DFT results

Q: What does GGA-PBE give for Sb at the Sn position in MgSnBi₂ (space group R3m, no. 160) (substituted fraction x = 1/7)?
A: The substitution energy is 0.21 eV.

Task: estimate the GGA-PBEsol result for the point defect In$_{Sn}$ in chalcopyrite CdSnSb$_{2}$ (biaxial ε$_{∥}$ = +0.75% on (001), 25% In).
Answer: lattice constant a 6.545 Å, mean distance from the doped site to its 4 nearest neighbours 2.813 Å and change in volume per atom -0.303 %

Task: estimate the GGA-PBEsol result for a (100)-oriented surface of D023 zirconium trialuminide (space group I4/mmm) (6.0 Å thick).
Answer: mean distance to the nearest neighbour 2.821 Å, distance between the film's outermost nuclei 4.196 Å and shortest distance between two atoms 2.788 Å

Q: What does r²SCAN give for TiTaCN (space group R3m)?
A: The formation energy is -1.27 eV/atom.

Task: estimate the GGA-PBE result for a (10$\bar{1}$0)-oriented surface of NaNbS$_{2}$ (space group P6$_{3}$/mmc) (11.8 Å thick).
Answer: mean distance to the nearest neighbour 2.550 Å, distance between the film's outermost nuclei 10.85 Å and shortest distance between two atoms 2.449 Å

Q: What does PET-MAD-S 1.6 (machine-learned potential) give for Hf$_{3}$Zr$_{3}$C$_{2}$N$_{4}$ (space group Amm2)?
A: The bulk modulus is 210 GPa.

Task: estimate the GGA-PBEsol result for zirconium(IV) nitride (space group Fd$\bar{3}$m).
Answer: density 5.836 g/cm³, mean distance to the nearest neighbour 2.124 Å, lattice constant a 9.088 Å and mean distance from Zr to its 4 nearest neighbours 2.166 Å
Experiment gives Zr3N4 (phase not stated) a density of 5.9 g/cm³.

Q: What does GGA-PBE give for a (11$\bar{2}$0)-oriented surface of Cd$_{2}$SSe (space group R$\bar{3}$m) (7.9 Å thick)?
A: The ionization energy is 5.19 eV.

Q: What does DFT-LDA give for the neutral point defect v$_{Zn}$ in ilmenite-type zinc metastannate (40-atom host supercell)?
A: The net spin moment of the cell is 2 μB and the largest spin moment on one atom is 0.205 μB.

Task: estimate the optB86b-vdW result for WMoIn$_{2}$As$_{2}$ (space group C2/m).
Answer: density of states within about 0.2 eV of the Fermi level 0.703 states/eV per atom

Q: What does RPBE give for a (100)-oriented surface of zirconium dioxide (space group P4$_{2}$/nmc) (9.0 Å thick)?
A: The electron affinity is 1.74 eV.
As measured, ZrO2 (phase not stated) has an electron affinity of 2.4 eV.

Task: estimate the GGA-PBEsol result for a neutral P-on-In antisite (site 3 of 4) in In4Ga3P6As (space group Cm) (28-atom cell, from the pure elements).
Answer: formation energy 2.07 eV